DFT results

r2SCAN predicts that La2Mo4O15 in P21/c (-0.5% biaxial strain in the (001) plane) has a distance from Mo to its farthest first-shell neighbor of 1.822 angstrom and an out-of-plane strain normal to (001) of 0.440 %.
HSE06 gives wolframite-type NiMoO₄ (at 10 GPa) a distance from Mo to its farthest first-shell neighbor of 2.115 angstrom and a change in cell volume of -5.228 %.
r2SCAN predicts that Mo1 Nb2 O8 in Cmm2 (at 7.5 GPa) has a distance from Mo to its farthest first-shell neighbor of 1.883 angstrom and a change in cell volume of -4.160 %.
r2SCAN gives Mo13 Nb3 in Amm2 (at 10 GPa) a distance from Mo to its farthest first-shell neighbor of 2.738 angstrom and a change in cell volume of -3.619 %.
r2SCAN gives wolframite-type MnMoO4 in P2/c a distance from Mo to its farthest first-shell neighbor of 2.175 angstrom.
r2SCAN gives Nb10Mo in C2/m (at 8 GPa) a distance from Mo to its farthest first-shell neighbor of 2.809 angstrom and a change in cell volume of -3.993 %.
r2SCAN gives Mo1 Si4 Ta2 Ti1 in Pmm2 a distance from Mo to its farthest first-shell neighbor of 2.583 angstrom.
r2SCAN+D3(BJ) gives TiMoReS6 in Cm (+3.6% uniaxial strain along [100]) a distance from Mo to its farthest first-shell neighbor of 2.402 angstrom and a strain averaged over the two transverse directions of -0.978 %.
r2SCAN predicts that Ta2WMo6 in C2/m (+2% uniaxial strain along [001]) has a distance from Mo to its farthest first-shell neighbor of 2.813 angstrom and a strain averaged over the two transverse directions of -0.587 %.
r2SCAN gives Mo1 Ta5 in Cmmm (at 16 GPa) a distance from Mo to its farthest first-shell neighbor of 2.779 angstrom and a change in cell volume of -6.487 %.
r2SCAN gives Mo1 Pt4 Si6 W1 in Pm (-2% biaxial strain in the (001) plane) a distance from Mo to its farthest first-shell neighbor of 2.981 angstrom and an out-of-plane strain normal to (001) of 1.587 %.
r2SCAN gives Ca3 Mg1 Mo4 O16 in C2 (+1.5% shear strain between [001] and [010]) (remark: doubtful: a label or description may not fit the structure that was computed) a distance from Mo to its farthest first-shell neighbor of 2.209 angstrom.
r2SCAN+D3(BJ) predicts that Mo2 Re2 S5 Se2 Te1 in Pm (+1% uniaxial strain along [100]) has a distance from Mo to its farthest first-shell neighbor of 2.725 angstrom and a strain averaged over the two transverse directions of -0.176 %.
r2SCAN predicts that Mo3 Ta3 W2 in Pmmm has a distance from Mo to its farthest first-shell neighbor of 2.793 angstrom.
r2SCAN predicts that Zn2MoO4 in C2/c (-1.2% uniaxial strain along [010]) has a distance from Mo to its farthest first-shell neighbor of 1.885 angstrom and a strain averaged over the two transverse directions of 0.260 %.
PBEsol gives Mo2Co5Rh in Amm2 (+2% biaxial strain in the (010) plane) a distance from Mo to its farthest first-shell neighbor of 2.677 angstrom and an out-of-plane strain normal to (010) of -1.354 %.
r2SCAN gives MoP2 in Cmc21 (at 9 GPa) a distance from Mo to its farthest first-shell neighbor of 2.465 angstrom and a change in cell volume of -4.448 %.
r2SCAN gives NbMoCo in Cm (at 5 GPa) a distance from Mo to its farthest first-shell neighbor of 3.055 angstrom and a change in cell volume of -2.188 %.
r2SCAN predicts that Mo2As3 in C2/m (-1.6% biaxial strain in the (001) plane) has a distance from Mo to its farthest first-shell neighbor of 3.260 angstrom and an out-of-plane strain normal to (001) of 0.815 %.
PBEsol gives Co2 Mo3 Pt3 in Pmm2 a distance from Mo to its farthest first-shell neighbor of 2.861 angstrom.
r2SCAN predicts that Mo4Co3Ir in Pmm2 (at 6 GPa) has a distance from Mo to its farthest first-shell neighbor of 2.731 angstrom and a change in cell volume of -1.971 %.
r2SCAN predicts that Mo1 Pt1 Rh2 in Pmm2 has a distance from Mo to its farthest first-shell neighbor of 2.789 angstrom.
r2SCAN predicts that Ga1 In1 Mo2 O8 in Imm2 has a distance from Mo to its farthest first-shell neighbor of 2.049 angstrom.
r2SCAN predicts that Ir1 Mo8 Nb4 Rh3 in Cm (+1.5% biaxial strain in the (001) plane) has a distance from Mo to its farthest first-shell neighbor of 3.239 angstrom and an out-of-plane strain normal to (001) of -0.928 %.
r2SCAN gives MoNbAs3 in C2/m (-2.4% biaxial strain in the (100) plane) a distance from Mo to its farthest first-shell neighbor of 2.618 angstrom and an out-of-plane strain normal to (100) of 1.021 %.
r2SCAN predicts that V2MoO8 in C2/m (at 6 GPa) has a distance from Mo to its farthest first-shell neighbor of 1.901 angstrom and a change in cell volume of -3.231 %.
r2SCAN gives Mo2 Re2 Ta1 Ti1 in Imm2 (at 10 GPa) a distance from Mo to its farthest first-shell neighbor of 2.569 angstrom and a change in cell volume of -3.495 %.
r2SCAN predicts that Al1 Co5 Ir1 Mo1 in Amm2 (-1.5% biaxial strain in the (100) plane) has a distance from Mo to its farthest first-shell neighbor of 2.621 angstrom and an out-of-plane strain normal to (100) of 1.024 %.
r2SCAN gives Ag1 Ir2 Mo4 Pt1 in Pmm2 a distance from Mo to its farthest first-shell neighbor of 2.880 angstrom.
r2SCAN gives Co1 Mo1 Ru1 in Amm2 (+0.5% biaxial strain in the (001) plane) a distance from Mo to its farthest first-shell neighbor of 2.868 angstrom and an out-of-plane strain normal to (001) of -0.392 %.
r2SCAN predicts that Zr6MoWN12 in Cm (+0.5% uniaxial strain along [010]) has a distance from Mo to its farthest first-shell neighbor of 1.884 angstrom and a strain averaged over the two transverse directions of -0.109 %.
r2SCAN gives Co7 Mo3 Nb1 W2 in R3m (-3.6% biaxial strain in the (0001) plane) (remark: doubtful: two programs disagree under PBEsol) a distance from Mo to its farthest first-shell neighbor of 3.046 angstrom.